DFT results

As$_4$Ca$_3$In$_2$ (space group C2/m)
functional: PET-OMat-S (machine-learned potential)
VRH shear modulus G: 21.08 GPa
modulus of elasticity (Hill average): 52.45 GPa
highest Gamma-point phonon wavenumber of the calculated cell: 215.4 1/cm
Poisson's ratio from the Hill-averaged bulk and shear moduli: 0.244
longitudinal wave speed c$_L$ in a polycrystal: 3.862 km/s
aggregate shear-wave velocity V$_S$: 2.246 km/s

CHf$_3$N$_4$Zr$_2$ (space group I4mm)
functional: PET-OMat-S (machine-learned potential)
VRH shear modulus G: 147.8 GPa
modulus of elasticity (Hill average): 368.0 GPa
elastic stiffness constant C$_{11}$: 427.5 GPa
elastic stiffness constant C$_{12}$: 182.1 GPa
elastic stiffness constant C$_{13}$: 109.2 GPa
elastic stiffness constant C$_{33}$: 504.1 GPa

ScTi3Ni8 (space group R3m)
functional: SevenNet-l3i5 (machine-learned potential)
VRH shear modulus G: 60.51 GPa
modulus of elasticity (Hill average): 161.6 GPa
elastic stiffness constant C$_{11}$: 259.5 GPa
elastic stiffness constant C$_{12}$: 130.7 GPa
elastic stiffness constant C$_{13}$: 111.1 GPa
elastic stiffness constant C$_{33}$: 246.5 GPa

Cd$_5$S$_5$SeZn (space group Cm)
functional: GGA-PBEsol
VRH shear modulus G: 18.59 GPa
modulus of elasticity (Hill average): 50.64 GPa
Poisson's ratio from the Hill-averaged bulk and shear moduli: 0.362

PdNi5 (space group P-3m1)
functional: SevenNet-l3i5 (machine-learned potential)
VRH shear modulus G: 72.26 GPa
modulus of elasticity (Hill average): 195.3 GPa
elastic stiffness constant C$_{11}$: 335.9 GPa
elastic stiffness constant C$_{12}$: 177.5 GPa
elastic stiffness constant C$_{13}$: 143.2 GPa
elastic stiffness constant C$_{33}$: 374.8 GPa

Cl$_2$F$_2$La$_2$Se (space group R-3m)
functional: PET-MAD-S 1.6+D3(BJ) (machine-learned potential)
VRH shear modulus G: 25.68 GPa
modulus of elasticity (Hill average): 65.48 GPa
elastic stiffness constant C$_{11}$: 127.1 GPa
elastic stiffness constant C$_{12}$: 61.87 GPa
elastic stiffness constant C$_{13}$: 21.11 GPa
elastic stiffness constant C$_{33}$: 47.25 GPa

AlGaI$_2$S$_2$ (space group Pc)
functional: PET-OMat-S+D3(BJ) (machine-learned potential)
VRH shear modulus G: 13.02 GPa
modulus of elasticity (Hill average): 31.69 GPa
highest Gamma-point phonon wavenumber of the calculated cell: 426.3 1/cm
formation energy referenced to the Pmn21 phases of GaSI and AlSI: 0.915 meV atom⁻¹
Poisson's ratio from the Hill-averaged bulk and shear moduli: 0.217

Ge$_2$Ni$_4$Si$_2$Zr$_3$ (space group Immm)
functional: PET-OMat-S (machine-learned potential)
VRH shear modulus G: 91.08 GPa
modulus of elasticity (Hill average): 228.3 GPa
Poisson's ratio from the Hill-averaged bulk and shear moduli: 0.253
longitudinal wave speed c$_L$ in a polycrystal: 6.161 km/s
aggregate shear-wave velocity V$_S$: 3.541 km/s
Debye characteristic temperature from elastic data: 477.4 K

Ag$_2$BeGeS$_4$ (space group I-4)
functional: PET-OMat-S (machine-learned potential)
VRH shear modulus G: 23.43 GPa
modulus of elasticity (Hill average): 62.72 GPa
elastic stiffness constant C$_{11}$: 92.21 GPa
elastic stiffness constant C$_{12}$: 56.73 GPa
elastic stiffness constant C$_{13}$: 52.90 GPa
elastic stiffness constant C$_{33}$: 76.59 GPa

Sn2SiSeS3 (space group Cm)
functional: PET-OMAD-S (machine-learned potential)
VRH shear modulus G: 11.93 GPa
modulus of elasticity (Hill average): 30.32 GPa
highest Gamma-point phonon wavenumber of the calculated cell: 539.3 1/cm
Poisson's ratio from the Hill-averaged bulk and shear moduli: 0.271
longitudinal wave speed c$_L$ in a polycrystal: 3.086 km/s
aggregate shear-wave velocity V$_S$: 1.730 km/s

AlGaPSb (space group Cm)
functional: MACE-MPA-0 (machine-learned potential)
VRH shear modulus G: 33.42 GPa
modulus of elasticity (Hill average): 86.22 GPa
Poisson's ratio from the Hill-averaged bulk and shear moduli: 0.290
Vickers hardness H$_V$ from an empirical formula: 5.046 GPa
longitudinal wave speed c$_L$ in a polycrystal: 5.219 km/s
aggregate shear-wave velocity V$_S$: 2.838 km/s

Mn$_2$Ta$_3$W (space group P4/mmm)
functional: MACE-MPA-0 (machine-learned potential)
VRH shear modulus G: 105.2 GPa
modulus of elasticity (Hill average): 280.4 GPa
elastic stiffness constant C$_{11}$: 453.6 GPa
elastic stiffness constant C$_{12}$: 188.7 GPa
elastic stiffness constant C$_{13}$: 192.9 GPa
elastic stiffness constant C$_{33}$: 453.9 GPa